Simulation summary

When S substituting for Mo at the coincidence interface of tetragonal MoSi2(110) with β-Si3N4(0001) (most stable site, one solute atom per 0.53 nm², matched at 3:1 surface cells, rotated by 29.9°, Si3N4 strained by 3.1% and 2.8%) is calculated with DFT (r2SCAN) (remark: an idealized interface, with no sites tried inside the Si3N4), the shortest S-Si distance from the solute is 2.12 Å, the shortest S-N distance from the solute is 2.86 Å, the Bader charge on the S solute atom is -1.42 e and the volume of the Voronoi polyhedron around the S solute is 16.7 Å3. When S substituting for Si at the metastable form of the coincidence interface of C54 TiSi2(001) with N-terminated wurtzite AlN(000-1) (most stable site, one solute atom per 0.79 nm², matched at 4:9 surface cells, rotated by 0.1°, AlN strained by 2.5% and 1.9%, with a the shortest axis and c the longest) is calculated with DFT (r2SCAN) (remark: an idealized interface, with no sites tried inside the AlN; the clean interface may be only metastable), the shortest S-Si distance from the solute is 2.24 Å, the shortest S-Ti distance from the solute is 2.37 Å, the shortest S-Al distance from the solute is 2.80 Å, the shortest S-N distance from the solute is 2.94 Å, the Bader charge on the S solute atom is -1.31 e and the volume of the Voronoi polyhedron around the S solute is 16.5 Å3. When S substituting for Ti at the coincidence interface of C54 TiSi2(001) with Si-terminated 3C-SiC(111) (most stable site, one solute atom per 0.59 nm², matched at 3:7 surface cells, rotated by 10.7°, SiC strained by 1.6% and 1%, with a the shortest axis and c the longest) is calculated with DFT (r2SCAN) (remark: an idealized interface, with no sites tried inside the SiC), the shortest S-Si distance from the solute is 2.43 Å, the shortest S-Ti distance from the solute is 2.48 Å, the shortest S-C distance from the solute is 3.22 Å, the Bader charge on the S solute atom is -1.17 e and the volume of the Voronoi polyhedron around the S solute is 15.4 Å3.